* ScGaSe2Te (R3m): DFT (LDA) formation energy per atom -0.87 eV/atom
* LiIn (Pm$\bar{3}$m): rSCAN (remark: doubtful: it includes the strain energy of another functional's geometry) formation energy per atom -0.33 eV/atom